Simulation summary

[ωB97X-D3(BJ)] gas-phase ligand-exchange reaction W(CH₃)₆ + GeH₄ → WH(CH₃)₅ + GeH₃CH₃: entropy of activation at 298 K and 1 bar (singlet pathway, from separated reactants) = -181.8 J/(mol K), change in zero-point energy on going from the free reactants to the singlet transition state = 18.8 kJ/mol
[RPBE//rev-vdW-DF2] transfer of one hydrogen atom from AlH(CH₃)₂* to the surface, leaving Al(CH₃)₂*, on Al/Ir-terminated IrAl(110) at an initial coverage of 3.9 Al* per nm², 1.02 nm² cell (remark: the clean surface was searched harder than the layer; no saddle was found on the path; the clean surface's value is doubtful): change in energy of the proposed path's highest point on going from the clean to the covered surface, both measured from the gas = 0.49 eV
[r2SCAN+rVV10] ferroelectric o-phase (Pca21) Hf₀.₅Zr₀.₅O₂ (001) layer between two grounded O-terminated IrO₂ (100) contacts, 8 cation planes thick, ordered alloy, rutile IrO2 strained to fit the film, abrupt single-domain model, polarization counted from cubic fluorite, with 1/2 O added for each outermost cation at its top interface, polarized toward the top interface, planes counted from the interface that the polarization points away from (remark: not checked against measurements; an electrode reconstructed): mean Bader charge per cation in cation plane 7 = 2.66 e, mean Bader charge per cation in cation plane 8 = 2.65 e
[PBEsol ΔSCF on r2SCAN+rVV10 geometries] pristine rhodium (111) substrate, surface Rh atom (bonded to 9 Rh, and to Mo of the adsorbate; 0.1 Å below the adsorbate-free surface's top heavy atom) beside intact adsorbed MoCl5, coverage 1.01 per nm² (remark: its lab check passed, but had no case like this; includes a rearrangement of the slab): Rh 3d5/2 core-level binding energy relative to E_F (calibrated against one experimental peak) = 307.08 eV, XPS chemical shift of Rh 3d5/2 from the substrate component = -0.13 eV
[LAK on r2SCAN geometries] amorphous indium-zinc oxide (5:1 In:Zn), O atom (bonded to 2 In and 2 Zn; 2.98 Å from the defect) at interstitial H (charge -1; as H on metal; nearest metals In at 1.8 Å, In at 2.3 Å, In at 2.5 Å, In at 3.1 Å and In at 3.1 Å) (remark: such values missed their lab check; a learned potential made the glass; usually not the lowest form at this charge; includes a lasting rearrangement of the glass; the sign means little, as η is near 1): C_Q (e²qQ/h) of ¹⁷O = -2.37 MHz
[DD-r2SCAN] silicon-I, substitutional Cd dopant (Cd_Si), net spin 2 μB at charge 0 and 1 μB at charge -1 (remark: the spin is unsure; such values missed their lab check): E(q = 0, R_eq of q = -1) − E(q = 0, R_eq of q = 0) = 0.10 eV, mean number of phonons emitted (Huang–Rhys factor) on relaxing in charge state 0 from the charge -1 geometry = 5.6, effective mode energy in charge state 0, one-dimensional 0/-1 configuration coordinate = 18 meV, E(q = -1, R_eq of q = 0) − E(q = -1, R_eq of q = -1) = 0.13 eV, mean number of phonons emitted (Huang–Rhys factor) on relaxing in charge state -1 from the charge 0 geometry = 5.8, effective mode energy in charge state -1, one-dimensional 0/-1 configuration coordinate = 22 meV
[hybrid DFT (HSE06)] wurtzite aluminum nitride, pair made of a S atom occupying a N lattice site and a Sc atom occupying an Al lattice site (S_N–Sc_Al), charge 0, spin 1/2, about Cs symmetry, nucleus: Al with 4 N at 1.84 to 1.91 Å, 3.1 Å from the atom with the most spin, mean of 2 alike: ∫(ρ↑ − ρ↓) dV over the atom's Voronoi cell = 0.035 electrons, p-projected spin magnetization within the atom's PAW sphere = 0.003 electrons, d contribution to the site's PAW-sphere spin magnetisation = 0.003 electrons
[DFT (r2SCAN)] amorphous InGaZnO₄ with a low mass density of 4.75 g cm⁻³, Ga atom (bonded to 4 O; 3.56 Å from the defect) at interstitial H (charge -1; as a hydroxyl; nearest metals In at 2.5 Å, Zn at 2.7 Å, Zn at 2.7 Å, In at 3.6 Å and Ga at 3.6 Å) (remark: not checked against measurements; a learned potential made the glass; metals trap two of the electrons, and in HSE06 such forms are almost never as stable as charge +1; without the cell's charged background, about 0.2 eV higher per unit of positive charge; with the core hole its sign may differ): initial-state Ga 1s core-level shift (CLS) from the mean Ga binding energy in the defect-free film = -0.04 eV, initial-state Ga 1s core-level binding energy shift relative to the same atom in the defect-free structure = -0.10 eV
[harmonic transition-state theory on optB88-vdW//rev-vdW-DF2] CH₃* → CH₂* + H* over Al/Co-terminated CoAl(110) already carrying 7.7 CH₃/nm², 0.91 nm² cell (remark: the same calculation in rev-vdW-DF2 missed its lab check on clean surfaces' barriers): log10 of the reverse rate constant in s⁻¹ at 300 °C, per site at unit coverages = 9.8
[HSE06-D3(BJ) on r2SCAN+rVV10 geometries] one N₂ molecule on a freestanding defect-free InSe single layer (remark: r2SCAN+rVV10 missed its lab check on the few such cases measured; bonds of the sheet break open; partly strain, at r2SCAN+rVV10's lattice constant): energy at the top of the permeation barrier, measured from the gas-phase level = 3.55 eV, permeation barrier height E(TS) − E(physisorbed) = 3.68 eV, E(highest point of passage) − E(well inside the opening) = 0.94 eV
[DD-r2SCAN] B4 zinc oxide, pair made of a Sn atom occupying a Zn lattice site and H in an interstitial position (Sn_Zn–Hᵢ), net spin 1 μB at charge +2 and 0 μB at charge +1 (remark: one charge is never the lowest (negative U); the pair isn't bound at some charges; such values missed their lab check): emission linewidth at 0 K for electron capture by the +2 charge state = 0.42 eV
[rev-vdW-DF2] hydroxylated α-Al₂O₃(0001) slab bearing 15.3 bridging OH per square nanometer of surface, band of the O-H stretch of weakly hydrogen-bonded OH bonded to two Al (the higher in wavenumber of 2 such; one mode per cell) at the reacting site after the step O-SiMe3* + Al2Me6 → O-Al2Me5* + SiMe4 (earlier: SiMe3(NMe2) binds at O-H and loses NMe2 as HNMe2), 1.4 nm² cell (remark: such values missed their lab check in r2SCAN+rVV10; the product may have lower forms): harm. freq. = 3728 cm-1